Calculated properties

1. NaLiNb2O6 [R3], +1% biaxial strain in the (11-20) plane: PBEsol cell length c 13.95 Å, density ρ 4.489 g/cm³, average nearest-neighbor distance ⟨d_NN⟩ 1.954 Å, shortest Nb–neighbor distance in the first coordination shell 1.876 Å, longest Nb–X distance (X = first-shell neighbor) 2.150 Å, out-of-plane strain ε_⊥ for the (11-20) orientation -0.584 %